Q: What does PBE give for CoIr (space group C2/m)?
A: The average Ir-site bond length (12 nearest neighbors) is 2.630 angstrom.

Q: What does PBEsol give for AgCu4Ir (space group Pm)?
A: The average Ir-site bond length (12 nearest neighbors) is 2.634 angstrom.